Sm-Ir-Ga compound Sm2Ir3Ga9 (Cmcm), (110)-oriented surface; r2SCAN; work function Φ 4.49 eV
La-Cu-Sn compound La3CuSn2 (Pnma); PBEsol; G-modulus 25 GPa; modulus of elasticity 63 GPa
Hf8Zr7TcO32 (P1); r2SCAN (remark: the magnetic order is undecided); net spin moment 0.06 Bohr magnetons per atom
LaMn3Fe4O12 (lanthanum manganese iron oxide) (Im-3); r2SCAN+U; ρ_calc 5.67 g/cm³; formation energy ΔEcp relative to the most competing phases 8 meV/atom
Mn-Fe-Al compound Mn4Fe3Al (Immm); r2SCAN; enthalpy of formation -0.04 eV atom⁻¹
PrVO4 (I41/amd); r2SCAN; K0 124 GPa
tetragonal calcium titanium oxide perovskite(100) surface; r2SCAN; surface formation energy 1.16 J m⁻²
cesium tetratellurite (I-42d); r2SCAN, of the electrons alone, at long wavelengths; index of refraction (n) 1.969; optical birefringence 0.003
barium chromate(V) (R-3m); r2SCAN+rVV10; ρ_calc 5.34 g/cm³; formation energy ΔEcp relative to the most competing phases -40 meV/atom; energy of cohesion 5.63 eV atom⁻¹ [measured: density = 5.25 g/cm³ (hexagonal, 298 K)]
CoSbSe (P2/m); r2SCAN; K0 101 GPa
Zr2N (zirconium nitride) (P42/mnm), neutral vacant N site (Va_{N}); r2SCAN with the RPA's correction; RPA-corrected nitrogen vacancy formation energy 4.07 eV
bismuth sulphate(20-1) surface (C2/c); r2SCAN+rVV10; CBM depth below vacuum (semi-local functional) 3.48 eV; VBM depth below vacuum (semi-local functional) 8.49 eV
CuMg2InTe4 (copper magnesium indium telluride) (I-42m); r2SCAN+rVV10; enthalpy of formation -0.66 eV atom⁻¹
YMgIn (P-62m); r2SCAN; ρ_calc 4.98 g/cm³; formation energy ΔEcp relative to the most competing phases -86 meV/atom; energy of cohesion 3.27 eV atom⁻¹; Fermi-level density of states 0.13 per eV per atom
Al2SbP (P-4m2); DD-r2SCANH with spin-orbit coupling; theoretical bandgap 1.27 eV
Ag-Au compound Ag3Au4 (Immm); r2SCAN; enthalpy of formation -0.07 eV atom⁻¹
Ti2SiC (P63/mmc), (10-10) surface; PBEsol; work function Φ 4.17 eV
NaRh4As12 (Im-3), (310) surface; r2SCAN+rVV10; surface formation energy 1.23 J m⁻²
PbZn11Ti24O60 (lead zinc titanium oxide) (Imm2); r2SCAN; ρ_calc 3.91 g/cm³; formation energy ΔEcp relative to the most competing phases 123 meV/atom; energy of cohesion 5.93 eV atom⁻¹
SrZrAs2O8 (C2/m); r2SCANh; net spin moment 0.00 Bohr magnetons per atom
PuMoC2 (plutonium molybdenum carbide) (Pnma); r2SCAN; volume 13.0 Å3/atom
BaPd2SnSb (P21/m), (010) surface; r2SCAN; work function Φ 3.76 eV
Zn16Si16Sb31N(111) surface (C2); r2SCAN (remark: may be polar); surface formation energy 0.67 J m⁻²
Cr7Se8 (chromium selenide) (C2/m); r2SCAN; largest site-resolved magnetic moment 3.61 Bohr magnetons; magnetisation μ0M 1.03 T; modulus of the electron spin polarization P(EF) 100 %; ferromagnetic stabilization energy relative to the lowest competing magnetic order 33 meV per magnetic atom